Computed values

ordered ScAl0.5Ga0.5O3 (space group R3) by LDA => mixing enthalpy with respect to R3c ScAlO3 and R3c ScGaO3 5.860 meV/atom